First-principles data

According to transition-state theory on optB88-vdW//r²SCAN+rVV10 (no better than guessing on published processes), the initial uptake of HfI4 after the inhibitor 3-hexyne (100 Pa; a layer with a one-molecule gap in each cell wherever it stays) on clean W(110) surface versus an a-SiO2 surface with 4.1 OH groups per nm² (precursor pressure of 10 Pa) (remark: r2SCAN+rVV10 missed its lab check on sticking probabilities; first steps on ideal surfaces, not a film's selectivity; one patch of a glass that a learned potential made; the reference surface relaxed to a lower form; the slab has a lower form; this approach missed its lab check on selectivity; uptake on W(110) may be too high) has a log10 of the uptake rate on W(110) over that on SiO2 (150 °C) of 0.0 and a log10 of the uptake rate on W(110) over that on SiO2 (250 °C) of -0.5.